We ran r2SCAN + SOC on ζ′-Au$_{5}$Sn (r2SCAN structure) and found that its mean Fermi velocity is 10.2 ×10⁵ m/s. We ran RPBE on rescaled r2SCAN geometries on a freestanding [2-1-10]-oriented nanowire, 1.14 nm in diameter, of NTa (P-6m2) (28 atoms per repeat, as Ta14N14) and found that its largest atomic magnetic moment is 0.44 μB, its lowest atomic magnetic moment (negative if opposed to the largest) is -0.36 μB and its net sum of the atomic magnetic moments (per 28-atom cell) is 0.13 μB. We ran RPBE-D3//r2SCAN+rVV10 on atomic O adsorbed on bare β-Si$_{3}$N$_{4}$(10-10) (coverage 0.76 per nm²) (remark: not checked against measurements; a bond of the surface opens) and found that its adsorption energy (negative if bound) is -6.60 eV and its adsorption energy (against half a free O2 molecule) is -3.70 eV. We ran ωB97M-V//ωB97X-D3(BJ) on gaseous SiMe2(NMe2) (name: (dimethylamido)dimethylsilicon) and found that its change in the cation's energy on relaxing from the neutral's geometry is -1.08 eV and its change in the anion's energy on relaxing from the neutral's geometry is -0.62 eV. When the reaction Si(CH3)(N(C(CH3)(NCH(CH3)2))(CH(CH3)2))* → SiN(C(CH3)(NCH(CH3)2))(CH(CH3)2)* + CH3* on Cu(111) is calculated with rev-vdW-DF2 (remark: not checked against measurements), the reaction energy (each species adsorbed separately) is 0.67 eV. We ran scalar-relativistic r2SCAN on the isolated neutral Na–Re diatomic system (lowest electronic state found, spin-unrestricted) and found that its net number of unpaired spins (0.6 Å apart) is 2, its net number of unpaired spins (0.7 Å apart) is 2, its net number of unpaired spins (0.8 Å apart) is 2, its net number of unpaired spins (0.9 Å apart) is 2, its net number of unpaired spins (1 Å apart) is 2 and its net number of unpaired spins (1.1 Å apart) is 2. When a Zn atom (with a share of the trapped electrons; neighbours O at 1.96 and 2.00 Å; nearest metal Ga at 2.49 Å; 1.65 Å from the defect) at an O vacancy (charge 0; the missing O was bonded to 2 Ga and 2 Zn; nearest metals Ga at 1.4 Å, Zn at 1.6 Å, Zn at 2.3 Å, Ga at 2.4 Å and Zn at 3.5 Å) in amorphous InGaZnO4 is calculated with HSE06 ΔSCF on r2SCAN geometries (remark: not checked against measurements; a learned potential made the glass), the core-level Zn 2p binding-energy shift (relative to its element's mean in the defect-free film) is 0.26 eV. When the band of the antisymmetric deformation of CH3 bonded to Si (6 modes per cell) at the reacting site after the step O-H* + SiMe3(NMe2) → O-SiMe3* + HNMe2 on hydroxylated wurtzite ZnO(0001) slab carrying 5.6 bridging OH groups per square nanometer (1.1 nm² cell) is calculated with rev-vdW-DF2 (remark: not checked against measurements; the slab has an unscreened polarization field; the product may have lower forms), the infrared intensity (per cell, field normal to the surface) is 4.6 km/mol. We ran ωB97M-V/SMD//B3LYP-D4 on the aqueous oxidation of the Si-H bond of Si(BH3⁻)(SiH3)(OH)-H (a cluster model of silicon with boron) by H2O2 (3 further explicit waters, etchant at 1 mol/L, one-step oxidation) (remark: this method missed its lab check; B3LYP-D4 and ωB97M-V disagree, so the saddle may be misplaced; probably too high, as this functional overestimates saddles with a long O-O bond) and found that its gas-phase electronic part of the Gibbs energy barrier at 25 °C is 7.0 kJ/mol, its continuum solvation part of the Gibbs energy barrier at 25 °C is 85.9 kJ/mol, its zero-point part of the Gibbs energy barrier at 25 °C is -2.0 kJ/mol, its thermal enthalpy part of the Gibbs energy barrier at 25 °C is -0.8 kJ/mol and its entropic (-TΔS) part of the Gibbs energy barrier at 25 °C is 52.5 kJ/mol. We ran r2SCAN+rVV10 on the Mg-for-Li substitution at a (11-20)-plane 180° domain wall in the R3c phase of LiNbO$_{3}$ (the Y wall, charge +1, defect at (0.25, 0.25, 0.25) of the non-polar parent's rhombohedral cell, one defect per 82 Å² of wall) and found that its shortest bond of Mg (at its best place at the wall) is 2.01 Å, its Bader charge of Mg (at its best place at the wall) is 1.76 e, its shortest bond of Mg (in its preferred domain) is 2.02 Å and its Bader charge of Mg (in its preferred domain) is 1.76 e. We ran r2SCAN-D4/SMD//B3LYP-D4 on the aqueous cleavage of the Ti-O bond of Ti(OH)3-OTi(OH)3 (a cluster model of TiO2) by H2PO4⁻ (3 further explicit waters, etchant at 1 mol/L, a path on which the metal first binds the new group) (remark: this method missed its lab check; includes the metal's uptake of water; the metal may hold too few waters; forms with a further bridge, which can be much lower, were left out) and found that its Gibbs energy of the reactant complex relative to the separated reactants (25 °C) is -19.6 kJ/mol, its Gibbs energy of the first transition state relative to the separated reactants (Ti-O forms, 25 °C) is -12.8 kJ/mol, its Gibbs energy of the first intermediate relative to the separated reactants (with the bond whole and a new group other than water on the metal, 25 °C) is -36.0 kJ/mol, its Gibbs energy of the second transition state relative to the separated reactants (Ti-O forms, 25 °C) is -26.1 kJ/mol, its Gibbs energy of the second intermediate relative to the separated reactants (with the bond whole and a new group other than water on the metal, 25 °C) is -52.8 kJ/mol and its Gibbs energy of the third transition state relative to the separated reactants (2 H transfers, 25 °C) is -4.6 kJ/mol. When an O vacancy with added H and F near the interface of amorphous HfO$_{2}$ on amorphous InGaZn$_{4}$O$_{7}$ (0.2 Å into the amorphous HfO2 from interface 1) is calculated with HISS (remark: one site in one model; the defect moves or rebonds away from this site; a lower structure may be missing; includes a wider rearrangement of the stack; not checked against measurements), the binding energy (positive if bound) relative to a free H atom and a free F atom (charge +2 before and after) is 7.36 eV, the binding energy (positive if bound) relative to a free H atom and a free F atom (Fermi level at the VBM of amorphous InGaZn4O7) is 7.36 eV, the binding energy (positive if bound) relative to a free H atom and a free F atom (Fermi level at mid-gap of amorphous InGaZn4O7) is 7.36 eV and the binding energy (positive if bound) relative to a free H atom and a free F atom (Fermi level at the CBM of amorphous InGaZn4O7) is 7.36 eV. We ran ωB97M-V//ωB97X-D3(BJ) on the gas-phase ligand-exchange reaction Ga(CH$_{3}$)$_{3}$ + SiH$_{3}$N(CH$_{3}$)$_{2}$ → Ga(N(CH$_{3}$)$_{2}$)(CH$_{3}$)$_{2}$ + SiH$_{3}$CH$_{3}$ (remark: not checked against measurements) and found that its reaction enthalpy at 298 K is -16.5 kJ/mol, its Gibbs energy of reaction at 100 °C and 1 bar is -7.9 kJ/mol, its Gibbs energy of reaction at 200 °C and 1 bar is -6.0 kJ/mol, its Gibbs energy of reaction at 300 °C and 1 bar is -4.1 kJ/mol and its Gibbs energy of reaction at 400 °C and 1 bar is -2.3 kJ/mol. When the reaction [C2F3O2]* + Ru(EtCp)2 → EtCp* + [C2F3O2]Ru(EtCp)* (Ru(EtCp)2 = bis(ethylcyclopentadienyl)ruthenium) at a full inhibitor layer of CF3COOH (bound by CF3COOH → C2O2F3* + ½ H2; 5.6 per nm²), less one molecule per cell, on clean (100)-oriented TiN surface (1.78 nm² cell, gas at 10 Pa) is calculated with transition-state theory on rev-vdW-DF2//r2SCAN+rVV10 (remark: not checked against measurements; a lower path may exist; from a constrained structure, not a true saddle; the final products' energy is unknown; with estimated vibrations), the log10 of the net rate per site in s⁻¹, ignoring competing reactions (150 °C) is -59.6, the log10 of the net rate per site in s⁻¹, ignoring competing reactions (250 °C) is -48.4 and the log10 of the net rate per site in s⁻¹, ignoring competing reactions (350 °C) is -40.7. When Ru(OH)* → Ru* + OH* on the Al-terminated (100) surface of RuAl is calculated with harmonic transition-state theory on RPBE//rev-vdW-DF2, the log10 of the forward rate constant in s⁻¹ (200 °C) is 8.1, the log10 of the forward rate constant in s⁻¹ (300 °C) is 8.7, the log10 of the forward rate constant in s⁻¹ (400 °C) is 9.2 and the log10 of the backward rate constant in s⁻¹ (300 °C, per site at unit coverages) is 7.1. When NBN* → BN* + N* on Mo(321) is calculated with rev-vdW-DF2 (remark: not checked against measurements), the reaction energy (each species adsorbed separately) is -0.12 eV.